compound, case, functional, remark, result
"initially bare Si(100), with buckled dimers (p(2×2)), then modified (added HCl: 0.8 per nm²)", "recoil ejection of SiCl from the surface, kick along the outward normal to the group SiCl as a whole, which has 3 Si-Si bonds to the surface and whose Si lies 1.94 Å below the highest atom, 1.18 nm² cell at 0 K", r2SCAN, this method missed its lab check on differences between elements' cohesive energies, energy cost of removing a neutral SiCl group with both fragment and surface held rigid 6.35 eV
β-Si3N4(0001) with 6.0 Cl and 6.0 NH per nm², "recoil ejection of Cl from the surface, 1.50 nm² slab at 0 K, outermost Cl launched along the outward normal, 1 bond to substrate Si", RPBE on r2SCAN geometries, not checked against measurements, ΔE for removal of neutral Cl to infinity (all atoms frozen) 4.44 eV
rearranged form of amorphous SiO2 with F, "recoil ejection of F from the surface, 1.45 nm² slab at 0 K, outermost F launched along the outward normal, 1 bond to substrate Si", r2SCAN+rVV10 on r2SCAN geometries, not checked against measurements; a learned potential made the glass, ΔE for removal of neutral F to infinity (all atoms frozen) 7.12 eV